Computed values

compound; case; method; remark; result
gaseous CHI2; name: diiodomethyl radical; binary-encounter-Bethe (BEB) theory on G0W0 levels//ωB97X-D3(BJ); this method missed its lab check; maximum total electron ionization cross section σ_max 13.5 Å²
gaseous AlCl(PH3); name: chloro(phosphine)aluminium; binary-encounter-Bethe (BEB) theory on Hartree-Fock orbitals with an ωB97M-V threshold; this method missed its lab check; maximum total electron ionization cross section σ_max 11.7 Å²
gaseous AsHI; name: hydridoiodoarsenic; binary-encounter-Bethe (BEB) theory on G0W0 levels//ωB97X-D3(BJ); this method missed its lab check; maximum total electron ionization cross section σ_max 10.5 Å²
gaseous La(vinyl)Cl2; name: dichloro(vinyl)lanthanum; binary-encounter-Bethe (BEB) theory on G0W0 levels//ωB97X-D3(BJ); not checked against measurements; "maximum total electron ionization cross section σ_max 18.0 Å²; electron energy at the ionization cross section maximum 66 eV"
gaseous Sn(acac)2; name: bis(acetylacetonato)tin; binary-encounter-Bethe (BEB) theory on Hartree-Fock orbitals with an ωB97M-V threshold; this method missed its lab check; maximum total electron ionization cross section σ_max 31.1 Å²
gaseous Zr(NMe2)3(OSiH3); name: tris(dimethylamido)(siloxo)zirconium; binary-encounter-Bethe (BEB) theory on G0W0 levels//ωB97X-D3(BJ); not checked against measurements; "maximum total electron ionization cross section σ_max 37.3 Å²; electron energy at the ionization cross section maximum 73 eV"
gaseous Al(NMe2)2; name: bis(dimethylamido)aluminium; binary-encounter-Bethe (BEB) theory on Hartree-Fock orbitals with an ωB97M-V threshold; this method missed its lab check; maximum total electron ionization cross section σ_max 18.7 Å²
gaseous Te(OiPr)2; name: diisopropoxotellurium; binary-encounter-Bethe (BEB) theory on G0W0 levels//ωB97X-D3(BJ); this method missed its lab check; maximum total electron ionization cross section σ_max 26.3 Å²
gaseous POBr2; name: dibromooxophosphorus; binary-encounter-Bethe (BEB) theory on G0W0 levels//ωB97X-D3(BJ); this method missed its lab check; maximum total electron ionization cross section σ_max 12.5 Å²
gaseous Sn(tBu)(NMe2); name: (tert-butyl)(dimethylamido)tin; binary-encounter-Bethe (BEB) theory on G0W0 levels//ωB97X-D3(BJ); this method missed its lab check; maximum total electron ionization cross section σ_max 25.6 Å²
gaseous GeCp(OH); name: (cyclopentadienyl)(hydroxo)germanium; binary-encounter-Bethe (BEB) theory on G0W0 levels//ωB97X-D3(BJ); this method missed its lab check; maximum total electron ionization cross section σ_max 17.9 Å²
gaseous TiCl3(OSiH3); name: trichloro(siloxo)titanium; binary-encounter-Bethe (BEB) theory on G0W0 levels//ωB97X-D3(BJ); not checked against measurements; "maximum total electron ionization cross section σ_max 19.0 Å²; electron energy at the ionization cross section maximum 72 eV"
gaseous CdH; name: cadmium monohydride; binary-encounter-Bethe (BEB) theory on G0W0 levels//ωB97X-D3(BJ); this method missed its lab check; maximum total electron ionization cross section σ_max 5.55 Å²
gaseous Zn(O2CH)2; name: bis(formato)zinc; binary-encounter-Bethe (BEB) theory on Hartree-Fock orbitals with an ωB97M-V threshold; this method missed its lab check; maximum total electron ionization cross section σ_max 10.9 Å²
gaseous PH(NEtMe)2; name: bis(ethylmethylamino)phosphine; binary-encounter-Bethe (BEB) theory on G0W0 levels//ωB97X-D3(BJ); this method missed its lab check; maximum total electron ionization cross section σ_max 27.1 Å²
gaseous PdCpH; name: (cyclopentadienyl)hydridopalladium; binary-encounter-Bethe (BEB) theory on G0W0 levels//ωB97X-D3(BJ); not checked against measurements; "maximum total electron ionization cross section σ_max 19.6 Å²; electron energy at the ionization cross section maximum 74 eV"
gaseous Ta(OMe)3; name: trimethoxotantalum; binary-encounter-Bethe (BEB) theory on G0W0 levels//ωB97X-D3(BJ); not checked against measurements; "maximum total electron ionization cross section σ_max 21.2 Å²; electron energy at the ionization cross section maximum 73 eV"
gaseous Sn(NH2)2; name: diamidotin; binary-encounter-Bethe (BEB) theory on Hartree-Fock orbitals with an ωB97M-V threshold; this method missed its lab check; maximum total electron ionization cross section σ_max 9.65 Å²
gaseous Ru(EtCp); name: (ethylcyclopentadienyl)ruthenium; binary-encounter-Bethe (BEB) theory on G0W0 levels//ωB97X-D3(BJ); not checked against measurements; "maximum total electron ionization cross section σ_max 27.9 Å²; electron energy at the ionization cross section maximum 68 eV"
gaseous AlMe2(SiMe3); name: dimethyl(trimethylsilyl)aluminium; binary-encounter-Bethe (BEB) theory on Hartree-Fock orbitals with an ωB97M-V threshold; this method missed its lab check; maximum total electron ionization cross section σ_max 21.6 Å²
gaseous Si(nPr)(OMe)2; name: dimethoxo(propyl)silicon; binary-encounter-Bethe (BEB) theory on G0W0 levels//ωB97X-D3(BJ); this method missed its lab check; maximum total electron ionization cross section σ_max 21.8 Å²
gaseous W(OMe)2; name: dimethoxotungsten; binary-encounter-Bethe (BEB) theory on G0W0 levels//ωB97X-D3(BJ); "not checked against measurements; a ground state's spin is unsure"; "maximum total electron ionization cross section σ_max 16.6 Å²; electron energy at the ionization cross section maximum 70 eV"
gaseous SiOF(OH); name: fluoro(hydroxo)oxosilicon; binary-encounter-Bethe (BEB) theory on Hartree-Fock orbitals with an ωB97M-V threshold; this method missed its lab check; maximum total electron ionization cross section σ_max 6.46 Å²
gaseous Mo(allyl)(CO)2; name: (allyl)dicarbonylmolybdenum; binary-encounter-Bethe (BEB) theory on G0W0 levels//ωB97X-D3(BJ); "not checked against measurements; a ground state's spin is unsure"; "maximum total electron ionization cross section σ_max 21.5 Å²; electron energy at the ionization cross section maximum 74 eV"
gaseous YCl3(py); name: trichloro(pyridine)yttrium; binary-encounter-Bethe (BEB) theory on G0W0 levels//ωB97X-D3(BJ); not checked against measurements; "maximum total electron ionization cross section σ_max 27.4 Å²; electron energy at the ionization cross section maximum 71 eV"
gaseous GaCl3(CO); name: carbonyltrichlorogallium; binary-encounter-Bethe (BEB) theory on Hartree-Fock orbitals with an ωB97M-V threshold; this method missed its lab check; maximum total electron ionization cross section σ_max 13.7 Å²
gaseous GaH2; name: gallium dihydride; binary-encounter-Bethe (BEB) theory on G0W0 levels//ωB97X-D3(BJ); this method missed its lab check; maximum total electron ionization cross section σ_max 4.57 Å²
gaseous XeF4; name: xenon tetrafluoride; binary-encounter-Bethe (BEB) theory on G0W0 levels//ωB97X-D3(BJ); this method missed its lab check; maximum total electron ionization cross section σ_max 8.98 Å²
gaseous Sn(hmds); name: (bis(trimethylsilyl)amido)tin; binary-encounter-Bethe (BEB) theory on Hartree-Fock orbitals with an ωB97M-V threshold; this method missed its lab check; maximum total electron ionization cross section σ_max 29.8 Å²
gaseous PBr2; name: phosphorus dibromide; binary-encounter-Bethe (BEB) theory on G0W0 levels//ωB97X-D3(BJ); this method missed its lab check; maximum total electron ionization cross section σ_max 12.3 Å²
gaseous Nb(CF3)Cl4; name: tetrachloro(trifluoromethyl)niobium; binary-encounter-Bethe (BEB) theory on Hartree-Fock orbitals with an ωB97M-V threshold; not checked against measurements; "maximum total electron ionization cross section σ_max 18.6 Å²; electron energy at the ionization cross section maximum 86 eV"
gaseous Si(OH)2(OEt)2; name: diethoxydihydroxysilane; binary-encounter-Bethe (BEB) theory on Hartree-Fock orbitals with an ωB97M-V threshold; this method missed its lab check; maximum total electron ionization cross section σ_max 18.8 Å²